Computed values

reconstructed m-HfO2(001), clean until 0.9 O per nm² were replaced by S, recoil ejection of HfS from the surface, collective kick of the HfS unit (shared ligands in) along the surface normal, outward, 5 Hf–O and 2 S–Hf bonds to the surface, Hf at −0.88 Å relative to the highest atom, 1.06 nm² cell, 0 K; DFT (r2SCAN) (remark: on a coarse k-mesh that may miss the band edges); computed band gap of the slab (before the kick) 3.65 eV
amorphous SiO2 bearing OH, reconstructed and then loaded with 1.4 HCl per square nanometre, recoil ejection of SiCl(OH) from the surface, surface-normal impulse toward the vacuum on all of SiCl(OH), linked to the slab by 2 Si–O bonds, its Si located 2.65 Å below the uppermost atom, 1.45 nm² cell at 0 K; DFT (r2SCAN) (remark: a learned potential made the glass; on a coarse k-mesh that may miss the band edges); computed band gap of the slab (before the kick) 6.42 eV